When a free-standing brookite TiO₂ nanosheet with (210) faces and 4 cation layers (indexed in a 9.2 × 5.4 × 5.1 Å basis, double-sided HF adsorption, 4 per side per 73 Å² cell) is calculated with r2SCAN+rVV10 (remark: not checked against measurements), the bond length averaged over surface fluorine atoms attached to 1 cation is 1.79 Å, the average net Bader charge of F with 1 cation neighbor at the surface is -0.64 e, the mean surface M–(μ_3-O) bond distance is 1.95 Å, the mean Bader charge qB of μ_3-O at the surface is -1.17 e, the average metal–OH bond length of surface μ_2-OH is 2.00 Å and the ⟨q_Bader⟩ of μ_2-OH at the surface is -0.59 e.
We ran r2SCAN+rVV10 on a (100) slab in vacuum with 8 cation layers cleaved from bulk rock-salt GaN (space group Fm-3m) (2×2 supercell, 2 HF adsorbed on each surface per 36 Å² cell) (remark: not checked against measurements; the film left that phase as it relaxed, and what it became depends on the search) and found that its bond length averaged over surface fluorine atoms attached to 1 cation is 1.78 Å, its average net Bader charge of F with 1 cation neighbor at the surface is -0.74 e, its mean surface M–(μ_4-N) bond distance is 1.96 Å, its mean Bader charge qB of μ_4-N at the surface is -1.61 e, its average metal–NH bond length of surface μ_3-NH is 1.98 Å and its ⟨q_Bader⟩ of μ_3-NH at the surface is -1.03 e.